r²SCAN and r²SCAN+rVV10 run on BaCaMgP2 (space group Cmc21) finished: static relative permittivity = 16